Computed values

r2SCAN+SOC run on tetragonal CdCuOS [P4/nmm, #129], (100) biaxial strain, ε = -1.5% (remark: doubtful) finished: energy relative to the unstrained cell = 2.089 meV/atom